DFT results

When the initial uptake of bis(diethylamino)silane after the inhibitor (dimethylamino)trimethylsilane (100 Pa; a full layer wherever it stays) on bare W(110) vs. amorphous Si3N4 (4.3 nm⁻² NH2, 4.3 nm⁻² NH) (precursor pressure of 10 Pa) is calculated with transition-state theory on optB88-vdW//r²SCAN+rVV10 (no better than guessing on published processes) (remark: r2SCAN+rVV10 missed its lab check on sticking probabilities; first steps on ideal surfaces, not a film's selectivity; one patch of a glass that a learned potential made; the slab has a lower form; this approach missed its lab check on selectivity; uptake on W(110) is rough), the log10 of the uptake rate on W(110) over that on Si3N4 (150 °C) is 5.8, the log10 of the uptake rate on W(110) over that on Si3N4 (250 °C) is 4.8 and the log10 of the uptake rate on W(110) over that on Si3N4 (350 °C) is 4.1.